Calculated properties

| Formula | System | Theory | Remark | Segregation energy from the film's middle (negative if favorable) [eV per N] |
|---|---|---|---|---|
| a free-standing (101) film of 6 cation layers cut from tetragonal (P42/nmc) HfO2 | indexed on a 3.6 × 3.6 × 5.2 Å cell, bare, doped with 1 N for O and 1 F for O per 45 Å² cell, dopants in the outermost cation layer | LDA on r²SCAN+rVV10 geometries | the same calculation in r2SCAN+rVV10 missed its lab check; the doped film is only metastable; the doped film is only metastable with the dopants in the middle | -0.985 |
| free-standing (-111) slab of monoclinic (P21/c) ZrO2 with 6 cation layers | bare, doped with 2 N for O and 1 O vacancy per 44 Å² cell, dopants in the second cation layer | r²SCAN+rVV10 | this method missed its lab check | -0.150 |
| isolated slab with 6 metal-atom layers built from bulk ferroelectric Pca21 Hf0.5Zr0.5O2 in the (001) orientation | polar axis c, Hf and Zr in alternate planes, 1×2 cell, with 2 × (OH⁻ added on the positive face and H⁺ added on the negative face), doped with 2 N for O and 1 O vacancy per 53 Å² cell, dopants in the outermost cation layer at the polarization's positive face | r²SCAN on r²SCAN+rVV10 geometries | the same calculation in r2SCAN+rVV10 missed its lab check; includes a lasting rearrangement of the host; includes the doped film's leaving its phase with the dopants in the middle | -0.415 |